DFT results

r2SCAN+rVV10 run on (110)-oriented CuGaTeSe surface [Cc], top layer Cu, then Te, from the bulk band edges finished: ionization energy = 4.89 eV
DFT (r2SCAN) run on Ta₄N₅ [I4/m], neutral N vacancy, 8h site at (0.19, 0.59, 0), N-rich conditions finished: unrelaxed formation energy = 3.01 eV, change of net moment = 0.0 μB